First-principles data

With RPBE, we obtain for substitutional S at the Al site of the Σ5 (310)[001] symmetric tilt grain boundary in CsCl-type RuAl (A = 0.84 nm² per solute) (remark: not checked against measurements) a segregation energy from a substitutional site in bulk RuAl (negative if bound) (most stable site) of -0.96 eV.
Calculations on Ti substituting for Ru at the coincidence interface of RuAl(110) with Ti-terminated TiN(111) (solute on the most compressed Ru site, one per 1.64 nm², 13:21 cell match, 11.3° rotation, TiN strain 1.7% and -1.2%) with DFT (r2SCAN) (remark: not checked against measurements; an idealized interface, with no sites tried inside the TiN) yield a segregation energy from a substitutional site in bulk RuAl (negative if bound) of 0.29 eV.
Calculations on Si substituting for Al at the coincidence interface of RuAl(110) with Si-terminated 3C-SiC(111) (substitution at the most open Al site, coverage one solute per 1.64 nm², 13 and 20 surface cells matched, relative rotation 16.1°, SiC strained 0.8% and -1.3%) with DFT (r2SCAN) (remark: not checked against measurements; an idealized interface, with no sites tried inside the SiC; the host has moments that may be an artifact) yield a segregation energy from a substitutional site in bulk RuAl (negative if bound) of 0.34 eV.
Calculations on Mn substituting for Al at the metastable form of the coincidence interface of RuAl(110) with O-terminated α-quartz SiO2(0001) (solute on the most compressed Al site, one per 1.26 nm², 10:6 cell match, 0° rotation, SiO2 strain 1.1% and -1%) with DFT (r2SCAN) (remark: not checked against measurements; an idealized interface, with no sites tried inside the SiO2; the partner has distorted; the clean interface may be only metastable; the host has moments that may be an artifact; the interface was relaxed in a higher electronic state) yield a segregation energy from a substitutional site in bulk RuAl (negative if bound) of 0.25 eV.